Simulation summary

cubic BAs (space group F-43m), S on As's site, neutral, 1 unpaired electron, 1e20 defects/cm³
functional: r2SCAN + T-matrix and Boltzmann transport
remark: this method missed its lab check; leaves out scattering by the defect's spin or reorientation
lattice thermal conductivity at 300 K (with only the defect's mass change): 271 W/(m K)
lattice thermal conductivity at 300 K (with only the defect's force-constant change): 174 W/(m K)

gas-phase protolysis Pt(CH3)3Cp + CH3CH2OH → Pt(CH3CH2O)(CH3)2Cp + CH4
functional: ωB97X-D3(BJ)
Pt-O distance (new bond in the first product): 1.99 Å
Pt-O Mayer bond order (new bond in the first product): 0.72
Hirshfeld charge on the Pt in the first product: 0.55 e
H-C distance (new bond in the second product): 1.10 Å
H-C Mayer bond order (new bond in the second product): 1.00

α-Al2O3, magnesium-for-aluminum substitution paired with a lanthanum-for-aluminum substitution, charge 0, spin 1/2, about C1 symmetry, nucleus: Al with 6 O at 1.85 to 1.97 Å, 1.86 Å from the atom with the most spin
functional: DD-PBE0 on HSE06 geometries
remark: the isotropic part lacks core polarization
isotropic ²⁷Al hyperfine coupling a: -12.4 MHz
axial ²⁷Al hyperfine coupling b (A∥ = a + 2b): 0.72 MHz

polar orthorhombic (Pca21) Hf0.5Zr0.5O2 with Al on 12.5% of the cation sites and W on 6.25% of the cation sites, stress-free, one quasi-random Hf13Zr13Al4W2O64 cell
functional: HSE06 on r2SCAN+rVV10 geometries
remark: not checked against measurements
theoretical band gap (counting any defect levels): 3.80 eV

interstitial Ru in amorphous TiSi2O6, q = 0, mean over supercells
functional: PBEsol on r2SCAN geometries
remark: not checked against measurements; a learned potential made the glass; an electronic state is unsure; a saddle is unconfirmed; a lower path may be missing
barrier to migrate 10 Å from its lowest site: 1.82 eV

rutile (TiO2), manganese-for-titanium substitution, μ_tot(q = +1) = 4 μB, μ_tot(q = 0) = 3 μB
functional: HSE06
remark: the same atoms are lower as another defect; depends on the cell's size; such values missed their lab check
effective phonon energy (charge +1, along the +1/0 configuration coordinate): 25 meV
relaxation energy (charge 0, from the geometry of charge +1): 1.17 eV
Huang Rhys factor (charge 0, from the geometry of charge +1): 36
effective phonon energy (charge 0, along the +1/0 configuration coordinate): 27 meV
emission width at 0 K (electron capture at charge +1): 0.49 eV

hydrogen transfer to the surface (SiH3N(CH3)2* → SiH2N(CH3)2* + H*) on Si-terminated C54-TiSi2(111) with an initial I adatom density of 5.9 nm⁻², 1.36 nm² surface supercell
functional: r2SCAN+rVV10//rev-vdW-DF2
remark: the same calculation in rev-vdW-DF2 missed its lab check on clean surfaces' barriers; the layer has a lower arrangement that the search missed; the saddle has no imaginary mode on a rigid slab; the surface itself rearranges; it binds differently on the clean surface
energy of the transition state less that on the clean surface, both relative to the gas: 1.41 eV

amorphous gallium zinc oxide with an atomic Ga:Zn ratio of 1:2, O atom (neighbours Zn at 1.93 Å (which has 4 O), Zn at 1.94 Å (4 O), Zn at 1.96 Å (4 O), Zn at 2.05 Å (5 O); 2.56 Å from the defect) at an O vacancy (charge 0; the missing O was bonded to 1 Ga and 3 Zn; nearest metals Ga at 1.4 Å, Zn at 1.6 Å, Zn at 2.2 Å, Zn at 2.3 Å and Zn at 3.2 Å)
functional: r²SCAN
remark: such values missed their lab check; a learned potential made the glass
quadrupole coupling C_Q of ¹⁷O: -1.49 MHz
field-gradient asymmetry η: 0.64

near-interfacial oxygen vacancy in the Si4O5N2/Si(001) system, 4.7 Å into the amorphous Si4O5N2 from interface 1, total charge 0, reaction: among the atoms of Si-Si + HF, a step that breaks F-H and forms Si-H and Si-F
functional: r2SCAN+rVV10
remark: one path at one site in one model; a more direct path may be much lower; the start is hardly a minimum; may include a change elsewhere in the stack; the reactants have a lower arrangement; not checked against measurements
forward barrier: 0.00 eV

low-k organosilicate glass (SiCOH) with a 1:3 CH3:Si ratio (Si30C10O55H30 supercell), reaction Si-O + H2S → Si-SH + H-O of one molecule with one Si-O bond, attack on the Si of an SiO4 unit at one 1.63 Å bond chosen for a low saddle point, leaving O shared by 2 Si with a bridging angle of 126°
functional: rev-vdW-DF2 on r2SCAN+rVV10 geometries
remark: barely checked against measurements; the glass is a bond-switching model; probably about 0.2 eV too low, to judge by coupled cluster on molecules
transition-state energy (relative to the free gas and the empty glass): 1.19 eV
activation barrier (from the molecule's lowest state beside the bond): 1.66 eV

SnBaO3 (100) (space group Pm-3m), cubic perovskite structure, 16.5 Å slab, relaxed in the 1×1 cell, cut between atomic planes 2.07 Å apart, with Ba and O outermost on one side and Sn and O on the other, on the side cut with Ba and O outermost, for the Ba atom 0.13 Å below the outermost atom
functional: r²SCAN
remark: may depend on the slab's thickness
outward displacement from the bulk site: -0.14 Å
lateral displacement from the bulk site: 0.00 Å
Bader charge: 1.57 e
shortest Ba-O distance: 2.832 Å

wet-etch step in which aqueous H2PO4⁻ breaks the Si-N bond of the SiCN cluster model Si(CH2SiH3)(OH)2-NHSiH3, 1 M etchant, 3 more waters treated explicitly, associative channel
functional: PBE0-D3(BJ)/SMD//B3LYP-D4
remark: this method missed its lab check; in ωB97M-V/SMD it lies below a neighboring minimum, so is no barrier from that side
Gibbs energy of the second transition state relative to the separated reactants (Si-N breaks, 25 °C): 10.4 kJ/mol

the aqueous cleavage of the Si-Si bond of SiH2(SiH3)-SiH3 (a cluster model of silicon) by HF, 6 further explicit waters, etchant at 1 mol/L, an alternative to the lowest path found, direct path with no adduct
functional: LC-ωPBE-D3(BJ)/SMD//B3LYP-D4
remark: this method missed its lab check
Gibbs energy barrier at 25 °C (largest rise from the reactants or any minimum reached first): 121.7 kJ/mol

EtOH adsorbed on AlN(10-10), with one NH2 on each top Al and one H on each top N, 1.08 intact molecules per nm²
functional: rev-vdW-DF2//r2SCAN+rVV10
remark: not checked against measurements
adsorption energy (negative if bound): -0.57 eV

quartz (SiO2) (space group P3221), interstitial lithium atom paired with a carbon-for-oxygen substitution, M_tot = 2 μ_B at q = +1, M_tot = 1 μ_B at q = 0, metastable state at q = +1
functional: HISS
remark: the pair isn't bound at some charges; such barriers missed their lab check, and real ones can be far lower
classical capture barrier from the configuration-coordinate curves (hole capture at charge 0): 0.18 eV
Marcus capture barrier (hole capture at charge 0): 0.13 eV

aqueous Hf(OH)F2-OHf(OH)3 + HF + H3O⁺ reaction (Hf–O cleavage, HfO2 cluster model), with 3 extra explicit solvent waters and 1 molar etchant (already assembled), an alternative to the lowest-lying pathway found, new ligand first attaches to the metal center
functional: ωB97M-V/C-PCM//B3LYP-D4
remark: this method missed its lab check; a structure keeps a stray imaginary mode; the metal has fewer neighbors than in many solids, so may react far more easily than its film; the metal may hold too few waters; ωB97M-V's barriers on metals are below measured ones; forms with a further bridge, which can be much lower, were left out
Gibbs energy barrier at 25 °C (largest rise from the reactants or any minimum reached first): 69.7 kJ/mol

IrO2 (space group P42/mnm), zinc-for-oxygen substitution
functional: RPBE on r2SCAN geometries
remark: not checked against measurements
solution energy (against bulk Zn and O2): 3.85 eV

m-HfO2, interstitial magnesium atom, +2 charge state, excluding phonon scattering by free carriers, isotropic average
functional: r2SCAN + T-matrix and Boltzmann transport
remark: this method missed its lab check on dopants that give free carriers; the defect's scattering is probably a little low; the host's anharmonic force constants fit less well than usual
lattice thermal conductivity at 300 K (1e17 defects/cm³): 13.0 W/(m K)
lattice thermal conductivity at 300 K (1e18 defects/cm³): 13.0 W/(m K)
lattice thermal conductivity at 300 K (1e19 defects/cm³): 12.7 W/(m K)
lattice thermal conductivity at 300 K (1e20 defects/cm³): 10.7 W/(m K)
lattice thermal conductivity at 300 K (1e21 defects/cm³): 5.94 W/(m K)

wurtzite GaN (space group P63mc), In on Ga's site next to a vacancy of N, charge 0, spin 1/2, about Cs symmetry, nucleus: N with 4 Ga at 1.94 to 1.95 Å, 5.05 Å from the atom with the most spin, mean of 2 alike
functional: HSE06
isotropic ¹⁴N hyperfine coupling a: 21.1 MHz
axial ¹⁴N hyperfine coupling b (A∥ = a + 2b): 1.88 MHz
quadrupole coupling eQVzz/h of ¹⁴N: 0.19 MHz
field-gradient asymmetry η: 0.27
net spin on the atom (in its Voronoi cell): 0.043 electrons
net s spin on the atom (in its PAW sphere): 0.007 electrons

HI adsorbed on θ-CuAl2(101) (Al/Cu-terminated)
functional: r2SCAN+rVV10//rev-vdW-DF2
remark: the same calculation in rev-vdW-DF2 missed its lab check; some starts fell apart, so it may be short-lived
adsorption energy (negative if bound): -0.29 eV

amorphous Al2O3 film on amorphous In3GaZn2O8, O atom (bonded to 1 Zn at 1.84 Å, 1 Ga at 1.86 Å and 1 In at 2.17 Å; 3.8 Å from the defect's centre; 1.8 Å into the amorphous In3GaZn2O8 from the interface) at an In vacancy with added 2 H (charge -1; 2.0 Å into the amorphous In3GaZn2O8 from the interface) in a stack
functional: r2SCAN ΔSCF on HSE06 geometries
remark: atoms' shifts narrowly missed their lab check; one small model of the interface
core-level O 1s binding-energy shift (relative to the same atom without the defect): -0.23 eV

clean (001)-oriented slab of monoclinic ZrO2, etch step SOCl2(g) → Cl (on 2 Zr) + SOCl (on 1 O and 2 Zr), with the surface's Zr-O parted (SOCl2 breaking its S-Cl bond), surface unit cell of 1.07 nm²
functional: HSE06-D3(BJ)//r2SCAN+rVV10
remark: not checked against measurements; the surface is metastable, as it has a lower form
adsorption energy before reaction (negative if bound): -1.44 eV
reaction energy (from the separated reactants to the product): -3.57 eV

the reaction MoNBr3* → MoBr3* + N* on Mo/N-terminated β-Mo2N(001)
functional: optB88-vdW//rev-vdW-DF2
remark: the same calculation in rev-vdW-DF2 missed its lab check; the barrier may be far too high, as the path may not begin at the reactant's lowest pose; a reactant or product has no intact minimum; further bonds break past the saddle
activation barrier from the adsorbed reactant: 1.27 eV

the gas-phase protolysis BCl2NH2 + NH3 → BCl(NH2)2 + HCl
functional: transition-state theory with Eckart tunneling on CCSD(T)//ωB97X-D3(BJ)
remark: the same calculation in ωB97M-V missed its lab check on rates
log10 of the rate constant in cm³ molecule⁻¹ s⁻¹ (100 °C, high-pressure limit): -19.5
log10 of the rate constant in cm³ molecule⁻¹ s⁻¹ (200 °C, high-pressure limit): -18.1
log10 of the rate constant in cm³ molecule⁻¹ s⁻¹ (300 °C, high-pressure limit): -17.2
log10 of the rate constant in cm³ molecule⁻¹ s⁻¹ (400 °C, high-pressure limit): -16.5

amorphous oxide with a metal composition of In:Ga:Zn = 1:4:1, O atom (bonded to 1 In, 1 Ga and 1 Zn; 3.83 Å from the defect) at an O vacancy (charge +2; the missing O was bonded to 2 Ga and 2 Zn; nearest metals Ga at 2.0 Å, Zn at 2.4 Å, Ga at 2.8 Å, Zn at 2.9 Å and Zn at 3.3 Å)
functional: r²SCAN
remark: not checked against measurements; a learned potential made the glass; without the cell's charged background, about 0.2 eV higher per unit of positive charge; with the core hole its sign may differ
initial-state O 1s binding-energy shift (relative to its element's mean in the defect-free film): -0.23 eV
initial-state O 1s binding-energy shift (relative to the same atom without the defect): 0.21 eV

bare (110) surface of GaAs, etch step *GaF + F2(g) → *GaF-F + F (on 1 As), where F is shared with Ga (F2 splitting its F-F bond; once the site has reacted with 1 F2), 1.35 nm² supercell
functional: r2SCAN+rVV10
remark: not checked against measurements; a barrierless path may exist; a higher saddle may lie on the way; a lower path may exist; the molecule first splits at other atoms; the saddle covers only a later part of the step; the saddle covers only part of the step
reverse barrier: 0.04 eV

a Se vacancy with added Cl near the interface of amorphous HfO2 on monolayer WSe2, 1.6 Å into the monolayer WSe2 from interface 1
functional: HSE06+D3(BJ)
remark: one site in one model; not checked against measurements
binding energy (positive if bound) relative to a free Cl atom (charge 0 before and after): 3.54 eV
binding energy (positive if bound) relative to a free Cl atom (Fermi level at the VBM of monolayer WSe2): 4.78 eV
binding energy (positive if bound) relative to a free Cl atom (Fermi level at mid-gap of monolayer WSe2): 3.90 eV

diamond(111) that is otherwise H-covered, reaction NH2* → NH* + H* (decomposition of an adsorbed fragment; the group's H moves to a surface C atom that is two bonds from its site) at two neighbouring top atoms (C-NH2 and bare C), 0.88 nm² surface cell
functional: rev-vdW-DF2//r2SCAN+rVV10
remark: r2SCAN+rVV10 missed its lab check on barriers
activation barrier: 1.18 eV
reverse barrier: 1.15 eV

Si2H6(a) → SiH3SiH2(a) + H(a) on Si-terminated t-MoSi2(112) predosed to a coverage of 6.5 Br atoms/nm², 1.24 nm² surface supercell
functional: harmonic transition-state theory on RPBE//rev-vdW-DF2
remark: the surface itself rearranges; the layer has a lower arrangement that the search missed; the reactant is unbound in this method, so this means little
log10 of the forward rate constant in s⁻¹ (200 °C): -7.5
log10 of the forward rate constant in s⁻¹ (300 °C): -4.2
log10 of the forward rate constant in s⁻¹ (400 °C): -1.9

4H-SiC (space group P63mc), Cl on C's site next to interstitial N, 4H polytype, charge -1, spin 1/2, on the hexagonal site of C, about Cs symmetry, nucleus: Cl with 3 Si at 1.94 to 2.41 Å and 1 N at 2.16 Å, part of the defect, 1.94 Å from the atom with the most spin
functional: HSE06
quadrupole coupling eQVzz/h of ³⁵Cl: -12.6 MHz
field-gradient asymmetry η: 0.87
net spin on the atom (in its Voronoi cell): 0.013 electrons
net s spin on the atom (in its PAW sphere): 0.003 electrons
net p spin on the atom (in its PAW sphere): 0.010 electrons

amorphous In-Ga-Zn oxide (In:Ga:Zn = 5:1:3), O atom (bonded to 1 Ga and 3 Zn; 2.57 Å from the defect) at interstitial H (charge -1; as H on metal; nearest metals Zn at 1.7 Å, In at 1.9 Å, Zn at 2.5 Å, Ga at 2.9 Å and In at 3.2 Å)
functional: r²SCAN
remark: not checked against measurements; a learned potential made the glass; usually not the lowest form at this charge; without the cell's charged background, about 0.2 eV higher per unit of positive charge; with the core hole its sign may differ
initial-state O 1s binding-energy shift (relative to its element's mean in the defect-free film): 0.04 eV
initial-state O 1s binding-energy shift (relative to the same atom without the defect): -0.30 eV

a bilayer of HfSSe (Se-Hf-S from the bottom) on HfSe2 midway between AbC AcB and AbC BaC stacking, sites lettered from the bottom, anions in capitals, strained to a common lattice
functional: optB86b-vdW
remark: not checked against measurements
electrostatic potential step (vacuum above minus below): 29.6 mV